Calculated properties

Crystal  Case  Method  Result
alpha-cristobalite SiO2 (101) surface, single silanol coverage 4.9 /nm²  reaction O-SiMe2(NMe2)* + H2 → O-SiHMe2* + HNMe2 (co-reactant's ligand exchange; following O-H* + SiMe2(NMe2)2 → O-SiMe2(NMe2)* + HNMe2; the grafted Si is bonded to one O of the surface), 1.63 nm² cell  r2SCAN+rVV10  ZPE contribution to the surface reaction barrier Ea, referenced to the adsorbed reactant 0.04 eV; zero-point vibrational energy (ZPVE) correction to the TS energy, relative to the separated reactants 0.10 eV; zero-point vibrational energy (ZPVE) correction to the adsorption energy of the reactant before it reacts 0.07 eV; change in zero-point energy from the separated reactants to the separated products 0.27 eV
otherwise H-terminated Si(001)-(2×1) with rebonded SB steps  reaction PH2C(CH3)3(g) → PHC(CH3)3* + H* (dissociative adsorption) at two neighbouring rebonded atoms at a step's foot (bare Si and bare Si), 4.73 nm² cell  r2SCAN+rVV10  ZPE contribution to the surface reaction barrier Ea, referenced to the adsorbed reactant -0.11 eV; zero-point vibrational energy (ZPVE) correction to the TS energy, relative to the separated reactants -0.08 eV; zero-point vibrational energy (ZPVE) correction to the adsorption energy of the reactant before it reacts 0.04 eV; zero-point energy correction to the reaction energy from the separated reactants to the product 0.00 eV